compound; space group; theory; E_surf [J m-2]
TlBaGeH(11-20); P3m1, trigonal; r2SCAN+rVV10; 0.81